DFT results

| Formula | Case | Method | Remark | 0 K thermochemical limit for the reaction [eV] |
|---|---|---|---|---|
| the gas-phase dissociative electron attachment e⁻ + CoF(NH2) → CoF + NH2⁻ | - | CCSD(T)//ωB97X-D3(BJ) | not checked against measurements; a ground state's spin is unsure | 2.98 |
| gas-phase dissociative electron attachment e⁻ + Co(MeCp) → Co⁻ + MeCp | - | ωB97M-V//ωB97X-D3(BJ) | not checked against measurements | 1.92 |
| gas-phase dissociative electron attachment e⁻ + Mo(OMe) → Mo + OCH3⁻ | - | r2SCAN-D4//ωB97X-D3(BJ) | not checked against measurements | 1.53 |
| gas-phase dissociative ionization e⁻ + GeMeF2 → GeF2⁺ + CH3 + 2 e⁻ | - | B2GP-PLYP-D3(BJ)//ωB97X-D3(BJ) | not checked against measurements | 12.49 |
| gas-phase DEA pathway from V(SiH3)Cl3 to the fragment anion SiH3⁻ and its neutral counterpart VCl3 | - | CCSD(T)//ωB97X-D3(BJ) | not checked against measurements; some of this molecule's thresholds have a large triples correction | 0.18 |
| OH⁺ + HOPHO + 2e⁻ fragmentation channel of gas-phase H3PO3 under electron impact | parent molecule: phosphonic acid | r2SCAN-D4//ωB97X-D3(BJ) | not checked against measurements | 17.81 |
| gas-phase dissociative electron attachment e⁻ + BH2Me → BH2⁻ + CH3 | - | PBE0-D3(BJ)//ωB97X-D3(BJ) | not checked against measurements; a ground state's spin is unsure | 4.02 |
| the gas-phase dissociative electron attachment e⁻ + InMe2(StBu) → InMe2⁻ + StBu | - | ωB97M-V//ωB97X-D3(BJ) | not checked against measurements | 1.99 |
| electron-induced dipolar dissociation of gaseous Si(SiH3)Cl into SiCl⁺ and SiH3⁻ | - | PBE0-D3(BJ)//ωB97X-D3(BJ) | not checked against measurements | 8.51 |
| the gas-phase ion-pair formation e⁻ + ZrCl(NH2) → ZrCl⁺ + NH2⁻ + e⁻ | - | PBE0-D3(BJ)//ωB97X-D3(BJ) | not checked against measurements; a ground state's spin is unsure | 10.43 |
| the gas-phase dissociative electron attachment e⁻ + TiCl(OH)3 → TiCl(OH)2⁻ + OH | - | CCSD(T)//ωB97X-D3(BJ) | not checked against measurements; a large triples correction; a ground state's spin is unsure | 3.99 |
| gas-phase dissociative electron attachment e⁻ + InH2(SiMe3) → InH2⁻ + SiMe3 | - | ωB97M-V//ωB97X-D3(BJ) | not checked against measurements | 1.37 |
| gas-phase reaction e + RuO2(OH) → RuO(OH) + O⁺ + 2e | - | B2GP-PLYP-D3(BJ)//ωB97X-D3(BJ) | not checked against measurements; a ground state's spin is unsure | 18.71 |
| gas-phase ion-pair formation e⁻ + GaH2Et → GaHEt⁺ + H⁻ + e⁻ | - | CCSD(T)//ωB97X-D3(BJ) | not checked against measurements | 9.06 |
| gas-phase dissociative electron attachment e⁻ + Mo(O)Et → MoO⁻ + C2H5 | - | PBE0-D3(BJ)//ωB97X-D3(BJ) | not checked against measurements; a ground state's spin is unsure | 1.71 |
| gas-phase dissociative electron attachment e⁻ + TiCp2Me → TiCpMe + Cp⁻ | - | ωB97M-V//ωB97X-D3(BJ) | not checked against measurements | 2.12 |
| gas-phase dissociative electron attachment e⁻ + GaMe3(SMe2) → GaMe2(SMe2)⁻ (as loosely held pieces) + CH3 | - | ωB97M-V//ωB97X-D3(BJ) | not checked against measurements | 2.53 |
| the gas-phase dissociative ionization e⁻ + AlCl3(AsH3) → AlCl3⁺ + AsH3 + 2 e⁻ | - | B2GP-PLYP-D3(BJ)//ωB97X-D3(BJ) | not checked against measurements | 12.09 |
| electron-induced heterolytic cleavage SnH3(NCO) → SnH2(NCO)⁺ + H⁻ in the gas phase | - | PBE0-D3(BJ)//ωB97X-D3(BJ) | not checked against measurements | 10.23 |
| H-atom loss on electron ionization of gaseous GaH3(PH3) (products: GaH2(PH3)⁺ + H + 2 e⁻) | - | CCSD(T)//ωB97X-D3(BJ) | not checked against measurements | 9.37 |
| gas-phase dissociative ionization e⁻ + AlHMe → AlH + CH3⁺ + 2 e⁻ | - | CCSD(T)//ωB97X-D3(BJ) | not checked against measurements | 11.72 |
| gas-phase dissociative ionization e⁻ + SnH(OMe)3 → SnH(OMe)2 + OCH3⁺ (rearranged) + 2 e⁻ | - | r2SCAN-D4//ωB97X-D3(BJ) | not checked against measurements | 10.39 |
| dissociative electron attachment to gas-phase TeH producing Te⁻ and H | - | ωB97M-V//ωB97X-D3(BJ) | not checked against measurements | 0.83 |
| gas-phase dissociative ionization e⁻ + AlMe3(SMe2) → AlMe2(SMe2)⁺ + CH3 + 2 e⁻ | - | CCSD(T)//ωB97X-D3(BJ) | not checked against measurements | 8.53 |